Within DFT-HSE06, interstitial H next to interstitial O in α-quartz SiO2 in P3221 (net spin 1 μB at charge 0 and 0 μB at charge -1, in a metastable form at charge 0) is found to have a trap level E_t − E_v (0/−) of 2.56 eV and a trap depth E_c − E_t (0/−) of 5.26 eV.

The reaction SiHCl3(g) → SiHCl2* + Cl* (dissociative adsorption) at the two atoms of one dimer (bare Si and bare Si) on Si(001)-(2×1) with H on the surrounding sites and one C atom in the nearest non-bonded equivalent top-layer site (2.36 nm² cell) was studied in transition-state theory on RPBE//r2SCAN+rVV10 (remark: r2SCAN+rVV10 missed its lab check on barriers), where its common logarithm of the barrier-crossing frequency per free site, in s⁻¹, from the gas at 1 Torr and 400 °C equals -2.4, its common logarithm of the barrier-crossing frequency per free site, in s⁻¹, from the gas at 1 Torr and 600 °C equals -1.5, its common logarithm of the barrier-crossing frequency per free site, in s⁻¹, from the gas at 1 Torr and 800 °C equals -0.9 and its common logarithm of the barrier-crossing frequency per free site, in s⁻¹, from the gas at 1 Torr and 1000 °C equals -0.5.

Within rev-vdW-DF2, substitutional In at the Mo site 4.1 Å below the Si-terminated Mo3Si(110) surface (remark: this method missed its lab check on pure metals) is found to have a substitution energy of In for Mo (In referenced to gas-phase InH3 minus 3/2 H2, Mo to solid Mo) of 0.76 eV.

Within r2SCAN on r2SCAN+rVV10 geometries, the reaction Si-F + H2O → Si-OH + HF of one molecule with one Si-F bond in amorphous fluorinated silicon oxide (SiOF) with 7 at.% fluorine (simulation cell Si36F8O68) (at one 1.59 Å bond picked for a low transition state, with the attacked Si bonded to 1 F and 3 O, and the leaving F to 1 Si) (remark: not checked against measurements; the glass is a bond-switching model) is found to have an encounter complex energy relative to the infinitely separated molecule and glass of -0.25 eV.

O-site H (H_O) in a low-density amorphous InGaZnO4 model (5.24 g/cm³) (mean over sites) was studied in HSE06 (relaxed in HSE06) (remark: a learned potential made the glass; not checked against measurements; leaves out levels buried in the valence band, so may be too shallow; some of its traps are shallow in r2SCAN, and may ionise in a larger cell), where its position of the filled Kohn-Sham defect state relative to the CBM, q = -1 equals -1.07 eV.

Within HSE06-D3(BJ)//r2SCAN+rVV10 with a CCSD(T) cluster correction, the etch step (*N)2SiF2 + HF(g) → (*N)SiF3 + *NH (HF breaking the Si-N back bond; once the site has reacted with 1 HF; the site also has a dative bond to *NH2) on β-Si3N4(0001) with 6.0 F and 6.0 NH per nm² (1.50 nm² cell) (remark: not checked against measurements; other bonds change too) is found to have a product energy minus the sum of the isolated reactant energies of -1.60 eV.

The reaction C4H9S* + H2O → BuSH + OH* at a full inhibitor layer of butanethiol (bound by BuSH + OH* → C4H9S* + H2O; 4.1 per nm²) on amorphous WO3 with 4.1 OH/nm² (model of the native oxide on W) (1.46 nm² cell) was studied in HSE06-D3(BJ)//r2SCAN+rVV10 (remark: r2SCAN+rVV10 missed its lab check on layers' densities and losses; one patch of a glass that a learned potential made), where its reaction energy from the separated reactants to the adsorbed products equals -0.35 eV, its net reaction energy with reactants and products at infinite separation equals 0.11 eV and its ΔE_des (gaseous product) equals 0.46 eV.

Within DFT-r2SCAN, a Si dopant on a Zr site (Si_Zr) in hafnium zirconate (HfZrO4) in Cmmm (remark: this charge state isn't settled) is found to have a Bader charge of the Si atom in charge state -1 of 3.25 e.